Simulation summary

crystal; case; theory; remark; result
pristine NiSi(010) in the Pnma setting, where b is the smallest lattice parameter; reaction HfCl4 → HfCl3* + Cl* (with further changes of bonds), lateral cell area: 1.13 nm²; r2SCAN+rVV10; the slab has a lower form; "Bader charge of the reacting Ni atom at the transition state -0.68 e; Bader charge of the reacting Si atom at the transition state 0.85 e; Bader charge of the reacting Hf atom at the transition state 2.14 e; Bader charge of the reacting Cl atom at the transition state -0.78 e"
F-covered NiAl(110) (1.1 F/nm² on the terrace); etch step *Ni + *F → NiF(g) (the Ni is an adatom, and takes F from the terrace), lateral cell area of 0.92 nm²; r2SCAN+rVV10; -; "Bader charge of the reacting Ni atom at the transition state -0.23 e; Bader charge of the reacting F atom at the transition state -0.90 e"